At the r2SCAN level, Mn3Ir5 (Cmmm, no. 65) shows an elongation of the equilibrium shape of 1.012, a flatness of the equilibrium shape of 1.01, a mean surface energy of the equilibrium shape of 2.38 J/m², a formation energy of a 5 nm particle of -0.058 eV per atom and a sphericity of the equilibrium shape of 0.92.

According to r2SCAN, Ba2IrO6 (Fm-3m, no. 225) has an elongation of the equilibrium shape of 1, a flatness of the equilibrium shape of 1, a mean surface energy of the equilibrium shape of 0.354 J/m² and a formation energy of a 5 nm particle of -1.701 eV per atom.

According to r2SCAN, Ni6InTe2 (I4mm) has an elongation of the equilibrium shape of 1, a flatness of the equilibrium shape of 3.31, a share of the equilibrium shape on its main form of face of 59 %, a mean surface energy of the equilibrium shape of 0.67 J/m², a formation energy of a 5 nm particle of -0.010 eV per atom and a sphericity of the equilibrium shape of 0.74.

According to r²SCAN+rVV10, NbGaSi (Cmcm) has an elongation of the equilibrium shape of 1.1, a flatness of the equilibrium shape of 1, a share of the equilibrium shape on its main form of face of 23 %, a mean surface energy of the equilibrium shape of 2.08 J/m², a formation energy of a 5 nm particle of -0.254 eV per atom and a sphericity of the equilibrium shape of 0.96.

At the r²SCAN+rVV10 level, LuCoIn4Sn (P4/mmm, no. 123) shows an elongation of the equilibrium shape of 1, a flatness of the equilibrium shape of 1.16, a mean surface energy of the equilibrium shape of 0.876 J/m² and a formation energy of a 5 nm particle of -0.072 eV per atom.

According to r2SCAN, Ti5S8 (C2/m) has an elongation of the equilibrium shape of 1.3, a flatness of the equilibrium shape of 1.1, a share of the equilibrium shape on its main form of face of 70 %, a mean surface energy of the equilibrium shape of 0.457 J/m², a formation energy of a 5 nm particle of -1.531 eV per atom and a sphericity of the equilibrium shape of 0.83.

At the r2SCAN level, Sc2TeSe (R3m) shows an elongation of the equilibrium shape of 1, a flatness of the equilibrium shape of 1.06, a share of the equilibrium shape on its main form of face of 76 %, a mean surface energy of the equilibrium shape of 0.65 J/m², a formation energy of a 5 nm particle of -1.441 eV per atom and a sphericity of the equilibrium shape of 0.87.

At the r²SCAN+rVV10 level, Sc5Tl4 (P63/mcm, no. 193) shows an elongation of the equilibrium shape of 1, a flatness of the equilibrium shape of 1.073, a share of the equilibrium shape on its main form of face of 31 %, a mean surface energy of the equilibrium shape of 1.26 J/m², a formation energy of a 5 nm particle of -0.168 eV per atom and a sphericity of the equilibrium shape of 0.97.

At the r2SCAN level, LaCoGe (P4/nmm, no. 129) shows an elongation of the equilibrium shape of 1, a flatness of the equilibrium shape of 2.362, a mean surface energy of the equilibrium shape of 0.75 J/m² and a formation energy of a 5 nm particle of -0.445 eV per atom.

At the r2SCAN level, Gd2HfN3 (P-3m1) shows an elongation of the equilibrium shape of 1.02, a flatness of the equilibrium shape of 1, a share of the equilibrium shape on its main form of face of 99 %, a mean surface energy of the equilibrium shape of 1.22 J/m², a formation energy of a 5 nm particle of -1.698 eV per atom and a sphericity of the equilibrium shape of 0.81.

According to r²SCAN+rVV10, Ba3Bi2O (Cmcm, no. 63) has an elongation of the equilibrium shape of 1.03, a flatness of the equilibrium shape of 1.253, a share of the equilibrium shape on its main form of face of 26 %, a mean surface energy of the equilibrium shape of 0.55 J/m², a formation energy of a 5 nm particle of -1.505 eV per atom and a sphericity of the equilibrium shape of 0.95.

At the r2SCAN level, Ag2PdF4 (I4/mmm) shows an elongation of the equilibrium shape of 1, a flatness of the equilibrium shape of 1.23, a mean surface energy of the equilibrium shape of 0.26 J/m² and a formation energy of a 5 nm particle of -1.215 eV per atom.

At the r2SCAN level, FeCo3Ge (Cmcm, no. 63) shows an elongation of the equilibrium shape of 1.002, a flatness of the equilibrium shape of 1, a mean surface energy of the equilibrium shape of 2.06 J/m², a formation energy of a 5 nm particle of 0.061 eV per atom and a sphericity of the equilibrium shape of 0.93.

At the r2SCAN level, Sc4SeS2 (R-3m, no. 166) shows an elongation of the equilibrium shape of 1.13, a flatness of the equilibrium shape of 1, a share of the equilibrium shape on its main form of face of 97 %, a mean surface energy of the equilibrium shape of 0.722 J/m², a formation energy of a 5 nm particle of -1.594 eV per atom and a sphericity of the equilibrium shape of 0.81.

At the r2SCAN level, Y2Ir3Si5 (Ibam) shows an elongation of the equilibrium shape of 1.11, a flatness of the equilibrium shape of 1.03, a share of the equilibrium shape on its main form of face of 25 %, a mean surface energy of the equilibrium shape of 1.634 J/m², a formation energy of a 5 nm particle of -0.835 eV per atom and a sphericity of the equilibrium shape of 0.95.

At the r2SCAN level, FeB2 (Pnma, no. 62) shows an elongation of the equilibrium shape of 1.09, a flatness of the equilibrium shape of 1.16, a share of the equilibrium shape on its main form of face of 22 %, a mean surface energy of the equilibrium shape of 3.03 J/m², a formation energy of a 5 nm particle of 0.032 eV per atom and a sphericity of the equilibrium shape of 0.947.

According to r2SCAN, Zr2IrAl3 (P63/mmc, no. 194) has an elongation of the equilibrium shape of 1.18, a flatness of the equilibrium shape of 1, a mean surface energy of the equilibrium shape of 1.882 J/m², a formation energy of a 5 nm particle of -0.588 eV per atom and a sphericity of the equilibrium shape of 0.96.

At the r2SCAN level, V13Cr3 (Amm2, no. 38) shows an elongation of the equilibrium shape of 1.01, a flatness of the equilibrium shape of 1.01, a mean surface energy of the equilibrium shape of 2.861 J/m², a formation energy of a 5 nm particle of 0.313 eV per atom and a sphericity of the equilibrium shape of 0.96.

At the r²SCAN+rVV10 level, ZrGe2O6 (P-31m) shows an elongation of the equilibrium shape of 1, a flatness of the equilibrium shape of 1.09, a share of the equilibrium shape on its main form of face of 63 %, a mean surface energy of the equilibrium shape of 1.54 J/m², a formation energy of a 5 nm particle of -2.384 eV per atom and a sphericity of the equilibrium shape of 0.94.

According to r²SCAN+rVV10, La2Pb5 (Cmmm, no. 65) has an elongation of the equilibrium shape of 1.04, a flatness of the equilibrium shape of 1.004, a mean surface energy of the equilibrium shape of 0.78 J/m², a formation energy of a 5 nm particle of -0.433 eV per atom and a sphericity of the equilibrium shape of 0.93.

At the r²SCAN+rVV10 level, Sr6Pb2O (P21/c) shows an elongation of the equilibrium shape of 1.01, a flatness of the equilibrium shape of 1.03, a share of the equilibrium shape on its main form of face of 32 %, a mean surface energy of the equilibrium shape of 0.60 J/m², a formation energy of a 5 nm particle of -0.961 eV per atom and a sphericity of the equilibrium shape of 0.911.

At the r²SCAN+U level, NiTeO4 (P21/c) shows an elongation of the equilibrium shape of 1.542, a flatness of the equilibrium shape of 1.04, a share of the equilibrium shape on its main form of face of 39 %, a mean surface energy of the equilibrium shape of 1.27 J/m², a formation energy of a 5 nm particle of -1.104 eV per atom and a sphericity of the equilibrium shape of 0.90.

According to r²SCAN+rVV10, YbCu (Pnma) has an elongation of the equilibrium shape of 1.07, a flatness of the equilibrium shape of 1.01, a share of the equilibrium shape on its main form of face of 20 %, a mean surface energy of the equilibrium shape of 1.16 J/m², a formation energy of a 5 nm particle of -0.030 eV per atom and a sphericity of the equilibrium shape of 0.96.

At the r2SCAN level, FeNi5Al2 (Pbam, no. 55) shows an elongation of the equilibrium shape of 1, a flatness of the equilibrium shape of 1, a share of the equilibrium shape on its main form of face of 37 %, a mean surface energy of the equilibrium shape of 2.19 J/m², a formation energy of a 5 nm particle of -0.196 eV per atom and a sphericity of the equilibrium shape of 0.92.